According to r2SCAN+rVV10, Cu(100) slab, initially bare, with N surface coverage of 1.0 atoms per square nanometre (simulation cell with a 1.01 nm² cross-section parallel to the surface) (remark: from a provisional projection) has a mean ICOHP of the intact back bonds to Cu before the modification (surface Cu bonded to 1 N of the added atoms) of -0.88 eV and a mean ICOHP of the intact back bonds to Cu after the modification (surface Cu bonded to 1 N of the added atoms) of -0.74 eV.